Simulation summary

- monoclinic HfO2 (P21/c), copper dopant on a hafnium site, total magnetization (μB): 1 for q = 0, 2 for q = -1, metastable minimum for q = -1: HISS (remark: the same atoms are lower as another defect; the host also self-traps holes; such values missed their lab check) photon energy of vertical emission on hole capture at charge -1, if radiative 0.26 eV, vertical optical ionization energy, hole to the valence band, initial charge state 0 2.81 eV
- alpha-quartz O2Si, silicon monovacancy, total magnetization (μB): 1 for q = -1, 0 for q = -2, metastable minimum for q = -2: DD-r²SCAN (remark: one charge is never the lowest (negative U); such values missed their lab check) E_em^vert (e⁻ capture, initial q = -1) 2.83 eV, vertical photoionisation energy for electron release from charge state -2 5.78 eV, photon energy of vertical emission on hole capture at charge -2, if radiative 4.80 eV, vertical optical ionization energy, hole to the valence band, initial charge state -1 7.75 eV